Computed values

Compound  Space group  Theory  Magnetic moment per atom [μB/atom]  measured
FePd3  I4/mmm  HSE06  1.1  FePd3 (Cu3Au type, Pm-3m): saturation moment per atom 1.06 μB (300 K)